{"compound": "adsorbed cobalt cluster of 4 atoms on clean monoclinic ZrO2(-111)", "system": "unreacted with the surface", "method": "DFT (PBEsol)", "remark": "the same calculation in r2SCAN+rVV10 missed its lab check", "ΔE(upright or heaped − flat-lying) [eV]": -0.26}
{"compound": "AlH2(EtCp) adsorbed on Al-terminated NiAl(100)", "method": "r²SCAN+rVV10//rev-vdW-DF2", "remark": "the same calculation in rev-vdW-DF2 missed its lab check; an adsorbate's ring lies on the surface, and has nearly left its metal", "energy of adsorption (negative = exothermic) [eV]": -3.79, "formation energy with Al(s), CH4(g) and H2(g) as reference states [eV]": 4.93}
{"compound": "second transition state in the aqueous cleavage of the Si-H bond of SiH(SiH3)2-H (a cluster model of silicon) by F⁻", "system": "6 further explicit waters, etchant at 1 mol/L, associative path; at this point: Si-H breaks and H transfer", "method": "ωB97M-V/SMD//B3LYP-D4", "WBI of the Si–H bond to the leaving group": 0.17, "q_IAO(central Si) [e]": 0.64, "net atomic charge of the leaving H from IAO population analysis [e]": -0.23}
{"compound": "NH2/H-terminated Si(100)-(2×1) (one of each per dimer, all NH2 on the same side of the dimer row)", "system": "F atom (bonded to Si of the surface; one of 3 alike) of reacted ClF3 (split into Cl (on Si) and 3 × F (on Si)), coverage 0.85 per nm²", "method": "r²SCAN ΔSCF on r²SCAN+rVV10 geometries", "remark": "not checked against measurements; other products may be lower", "F 1s CLS relative to gas-phase ClF3 (F bonded to Cl, averaged over 3 atoms) [eV]": -3.81, "initial-state F 1s core-level shift vs. F bonded to Cl in gas-phase ClF3, averaged over 3 such atoms [eV]": -2.13, "ΔBE_final(F 1s) vs. F bonded to Cl in gas-phase ClF3, averaged over 3 atoms of this kind [eV]": -1.68}
{"compound": "Q³ α-cristobalite SiO2(101) surface (4.9 SiOH nm⁻²)", "system": "band of the O-H stretch of weakly hydrogen-bonded OH bonded to Si (2 modes per cell) at the reacting site after the step O-SiMe3* + HfCl4 → O-HfCl3* + SiMe3Cl (earlier: SiMe3(NMe2) binds at O-H and loses NMe2 as HNMe2), 1.6 nm² cell", "method": "rev-vdW-DF2", "remark": "not checked against measurements; the product may have lower forms", "IR intensity per cell with the field normal to the surface [km/mol]": 77}
{"compound": "SiClF3* → SiClF2* + F* on Si/Ti-terminated Ti5Si3(0001)", "method": "rev-vdW-DF2", "remark": "this method missed its lab check; the program warned about an electronic state; the barrier may be too low, as DFT didn't follow the whole path", "forward activation barrier from the adsorbed reactant [eV]": 0.12, "transition-state energy referenced to the vapour-phase reactant [eV]": -1.73}
{"compound": "monoclinic HfO2", "space_group": "P21/c", "system": "S on O's site next to Sr on Hf's site, charge +1, spin 1/2, on the O site with 3 Hf at a mean 2.08 Å, about C1 symmetry, nucleus: S with 2 O at 1.66 to 2.03 Å, 3 Hf at 2.49 to 3.31 Å and 1 Sr at 2.74 Å, part of the defect and with the most spin", "method": "HSE06 hybrid DFT", "remark": "this charge is never the stable one; the isotropic part lacks core polarization", "smallest-magnitude principal component of A(³³S) [MHz]": 152, "principal component of A(³³S) with the second-largest magnitude [MHz]": 160, "largest-magnitude principal component of A(³³S) [MHz]": 311}
{"compound": "O vacancy with added 2 H near the interface of SiO2 on the polar faces of 4H-SiC", "system": "5.0 Å into the amorphous SiO2 from interface 1, the Si face, (0001), of 4H-SiC against SiO2", "method": "HSE06 hybrid DFT", "remark": "one site in one model; the passivant doesn't stay bonded at the defect", "net magnetic moment (spin only) in charge state +1 [μB]": 1, "largest Hirshfeld atomic magnetic moment, on Si, in charge state +1 [μB]": 0.54}
{"compound": "gas-phase reaction Sc(N(CH3)2)3 + HBr → Sc(N(CH3)2)2Br + HN(CH3)2", "method": "ωB97X-D3(BJ)", "r(Sc–N) of the reacting bond in the first reactant [angstrom]": 2.00, "Sc-N Mayer BO (reacting bond, reactant 1)": 0.88, "Hirshfeld atomic charge on scandium in reactant 1 [e]": 0.68, "H–Br bond length (reacting bond, second reactant) [angstrom]": 1.42, "MBO of the reacting H–Br bond in reactant 2": 0.99}
{"compound": "Ru(0001) with a (2×2) O adlayer at quarter-monolayer coverage in hcp hollows", "system": "band of the skeletal bend at CH bonded to two C and Pt (mixed with the skeletal bend at C bonded to three C and Pt; the lower in wavenumber of 2 such; one mode per cell) at the reacting site after the step Pt(MeCp)Me3 → Pt(MeCp)Me2* + Me*, 1.0 nm² cell", "method": "r²SCAN+rVV10", "remark": "the product may have lower forms", "relative weight of the specified vibration in the band [%]": 31}
{"compound": "reaction of H3O⁺(aq) with the SiGe model cluster SiH(GeH3)(OH)-GeH3 that hydrolyzes the Si–Ge bond", "system": "3 further explicit waters, etchant at 1 mol/L, direct path with no adduct", "method": "ωB97M-V/SMD//B3LYP-D4", "remark": "this method missed its lab check; probably too high, as the hydronium must stay beside the bond; ωB97M-V's barriers for Ge and SiGe are far above those from measured etch rates", "free energy of activation ΔG_act (25 °C, max. rise from reactants or any prior minimum) [kJ/mol]": 133.9, "common logarithm of the transition-state theory (TST) rate per bond per second in 1 molar etchant at 25 °C": -10.7, "common logarithm of the per-bond second-order rate constant k2 in L mol⁻¹ s⁻¹ (Eyring theory, 25 °C, infinite dilution)": -10.7}
{"compound": "uncoated rutile-phase TiO2(110)", "system": "ordered monolayer of the phosphonic acid C6H6F9O3P (R-PO(OH)2 → RPO3H* + H*, R = 1H,1H,2H,2H-perfluorohexyl, H* on a surface anion), 2.09 molecules per nm², 2 per cell", "method": "rev-vdW-DF2", "remark": "this kind of calculation missed its lab check; sensitive to the slab's thickness; such tilts were far too large", "average tail tilt angle from the surface normal [deg]": 65.5}
{"compound": "CH2CCH* → CHCCH* + H* on N/Ti-terminated TiN(100)", "method": "optB88-vdW//rev-vdW-DF2", "remark": "not checked against measurements", "reaction energy E_rxn, non-interacting separate adsorbates [eV]": 1.24}
{"compound": "MoO2Cl2* → MoOCl2* + O* on Mo(321) already carrying 12.6 × 10¹⁴ NH/cm²", "system": "1.11 nm² cell", "method": "harmonic transition-state theory on optB88-vdW//rev-vdW-DF2", "remark": "the same calculation in rev-vdW-DF2 missed its lab check on clean surfaces' barriers; the barrier may be far too high, as the path may not begin at the reactant's lowest pose; the layer rearranges into a higher form than its reference, and a lower one may exist; the barrier may be far too high, as the top wasn't joined to the reactant; no saddle, as the path falls straight to the products; may be too fast, as any rise to the separated fragments isn't counted", "log10(reaction probability per collision from the gas) at 300 °C, site blocking by the layer ignored": 0.0}
{"compound": "substitutional palladium on an tantalum site in a-Ni50Ta50", "system": "mean over sites", "method": "RPBE on r²SCAN geometries", "remark": "not checked against measurements; a learned potential made the glass; only 2 sites gave a value; sites were chosen for an easy hop of the host's atom", "attractive interaction energy with a neighbouring Ta vacancy (negative if repulsive) [eV]": -0.15, "migration barrier into a neighboring Ta vacancy [eV]": 0.36}
{"compound": "zinc-blende Ge0.5Si0.5", "system": "Rh dopant on a Si site (RhSi), ordered model, neutral, 1 unpaired electron, 1e20 defects/cm³", "method": "PBEsol (partly with r²SCAN force constants) + T-matrix and Boltzmann transport", "remark": "the same calculation in r2SCAN missed its lab check; leaves out scattering by the defect's spin or reorientation; rough, as its electronic state depends on the k-points; the real, disordered material conducts heat much less well", "mean phonon-defect scattering rate τ⁻¹ at 0.5 THz from the force-constant perturbation VK alone [ns⁻¹]": 0.31, "mean phonon-defect scattering rate τ⁻¹ at 1 THz from the force-constant perturbation VK alone [ns⁻¹]": 11, "mean phonon-defect scattering rate τ⁻¹ at 1.5 THz from the force-constant perturbation VK alone [ns⁻¹]": 350, "mean phonon-defect scattering rate τ⁻¹ at 2 THz from the force-constant perturbation VK alone [ns⁻¹]": 64, "mean phonon-defect scattering rate τ⁻¹ at 3 THz from the force-constant perturbation VK alone [ns⁻¹]": 78, "mean phonon-defect scattering rate τ⁻¹ at 4 THz from the force-constant perturbation VK alone [ns⁻¹]": 84}
{"compound": "amorphous In-Ga-Zn oxide (In:Ga:Zn = 1:4:1)", "system": "O atom (bonded to 1 In and 2 Ga; 2.00 Å from the defect) at an O vacancy (charge +2; the missing O was bonded to 3 Ga; nearest metals Ga at 1.7 Å, Ga at 2.3 Å, Ga at 2.3 Å, Ga at 3.4 Å and Ga at 3.6 Å)", "method": "r2SCAN meta-GGA", "remark": "such values missed their lab check; a learned potential made the glass", "¹⁷O NMR quadrupolar coupling parameter C_Q [MHz]": 6.44, "asymmetry ηQ of the quadrupole coupling tensor": 0.25}
{"compound": "alpha-alumina", "space_group": "R-3c, #167", "system": "complex of a Zr dopant on an Al site and a Zr dopant on an Al site (ZrAl–ZrAl), charge -1, spin 1/2, about Ci symmetry, nucleus: Al with 6 O at 1.83 to 2.11 Å, 2.77 Å from the atom with the most spin, mean of 2 alike", "method": "HSE06 hybrid DFT", "e²qQ/h of ²⁷Al [MHz]": -8.08, "asymmetry of the EFG tensor": 0.41, "∫(ρ↑ − ρ↓) dV over the atom's Voronoi cell [electrons]": 0.002, "spin-up minus spin-down s occupation in the atom's PAW sphere [electrons]": 0.001, "spin-up minus spin-down p occupation in the atom's PAW sphere [electrons]": 0.001, "Nd↑ − Nd↓ in the atom's PAW sphere [electrons]": 0.001}
{"compound": "initially bare GaN(10-10), after replacing 2 N by 3 O at 2.0 places per nm²", "system": "0.99 nm² cell", "method": "RPBE//r²SCAN+rVV10", "modification-induced vacuum level shift, measured against the potential deep inside the slab [eV]": 0.93}
{"compound": "beta-Ga2O3", "space_group": "C2/m", "system": "Tc on Ga's site, charge +3, spin 1/2, on the Ga site with 4 O at a mean 1.84 Å, about Cs symmetry, nucleus: Ga with 6 O at 1.91 to 2.20 Å, 3.49 Å from the atom with the most spin, mean of 2 alike", "method": "r²SCAN on HSE06 geometries", "remark": "the isotropic part lacks core polarization; in a test radical the isotropic part was over 25% off the all-electron value", "Fermi contact term for ⁶⁹Ga [MHz]": 3.52, "axial hyperfine coupling constant b of ⁶⁹Ga (with A∥ = a + 2b) [MHz]": 0.46}
{"compound": "atomic Ag incorporated interstitially in silicon-rich a-SiN:H ([H] = 13 at.%)", "system": "mean over cells' lowest sites", "method": "r2SCAN meta-GGA", "remark": "not checked against measurements; the glass is a bond-switching model", "(−/+) transition level above the valence band [eV]": 1.12}
{"compound": "reaction in which gaseous YCl3 and Al(N(CH3)2)3 swap ligands to produce gaseous Y(N(CH3)2)Cl2 and Al(N(CH3)2)2Cl", "method": "ωB97M-V//ωB97X-D3(BJ)", "remark": "not checked against measurements", "enthalpy change from reactants to products at 298 K [kJ/mol]": 26.9, "Gibbs free energy of the products relative to the reactants at 100 °C and 1 bar [kJ/mol]": 17.8, "Gibbs free energy of the products relative to the reactants at 200 °C and 1 bar [kJ/mol]": 15.6, "Gibbs free energy of the products relative to the reactants at 300 °C and 1 bar [kJ/mol]": 13.4, "Gibbs free energy of the products relative to the reactants at 400 °C and 1 bar [kJ/mol]": 11.3}
{"compound": "single W adatom on the Cu_0.75Sn_0.25 top layer of Cu(111)", "method": "DFT (PBEsol)", "remark": "the same calculation in r2SCAN+rVV10 missed its lab check on metal adatoms; the adatom is metastable, as it's lower once it enters or rearranges the surface; functionals disagree on its spin; the added element's arrangement is assumed", "Ead, free-atom reference (negative for exothermic adsorption) [eV]": -4.376}
{"compound": "reaction Ti(N(CH3)2)2Cl2* → Ti(N(CH3)2)2Cl* + Cl* on Al-terminated γ-TiAl(110) precovered with 6.6 H per nm²", "system": "1.37 nm² cell", "method": "harmonic transition-state theory on optB88-vdW//rev-vdW-DF2", "remark": "the same calculation in rev-vdW-DF2 missed its lab check on clean surfaces' barriers; the layer rearranges into a lower form than its reference; counts from the reactant's rearranged layer; may be too fast, as any rise to the separated fragments isn't counted", "log10 k_fwd (s⁻¹) at 200 °C": 7.8, "log10 k_fwd (s⁻¹) at 300 °C": 8.8, "log10 k_fwd (s⁻¹) at 400 °C": 9.5}